First-principles data

When a neutral Ga-on-Hf antisite in Hf3Rh2NiGa3 (P31m) (27-atom cell, from the pure elements) is calculated with vdW-DF3-opt1 (remark: doubtful: it includes the strain energy of another functional's geometry), the formation enthalpy is 1.50 eV.
We ran BEEF-vdW on a neutral Se vacancy (site 2 of 4) in ordered W0.25Mo0.75Se2 (Imm2) (24-atom cell, from the pure elements) (remark: doubtful: it includes the strain energy of another functional's geometry) and found that its formation enthalpy is 2.67 eV.
We ran DFT-PBEsol on a neutral Ga vacancy in Hf6PdGa2 (P-62m) (27-atom cell, from the pure elements) and found that its formation enthalpy is 3.33 eV.
When a neutral Ta-on-Ga antisite in gallium tantalate (GaTaO4) (I4_1md) (48-atom cell, from the pure elements) is calculated with DFT (LDA) (remark: doubtful: it includes the strain energy of another functional's geometry), the formation enthalpy is -1.71 eV.